1. AgInSe3Zn in Cm, substitutional Ga impurity at the In site, sublattice concentration 1/6: LDA computed energy of the lowest unoccupied state relative to the highest occupied state 0.000 eV